DFT results

Ag2Sn3Se4 in C2/m, monoclinic | r²SCAN+rVV10 | electron DOS effective mass: 0.52 m_0 | electron effective density of states (Nc) at 300 K: 9.4e+18 cm^-3 | energy distance from the lowest conduction band to the next: 0.05 eV | hole effective mass: 0.34 m_0 | density-of-states mass m_d* for holes: 0.83 m_0 | effective density of states in the valence band at 300 K: 1.9e+19 cm^-3
Mg5Ag4In in P4/mmm, tetragonal | r2SCAN meta-GGA | imaginary part of the interband dielectric function at 3 eV: 4.4 | imaginary part of the interband dielectric function at 5 eV: 2.0
KAmAsS4 in P21/m, monoclinic | HSE06 hybrid DFT | calculated minimum direct band gap: 0.93 eV
Ra3PoSe2 in P-3m1, trigonal | r²SCAN+rVV10 shifted to the HSE06 gap | index of refraction at 589 nm for light polarized perpendicular to the c-axis: 2.51 | index of refraction along c at a wavelength of 589 nm: 2.50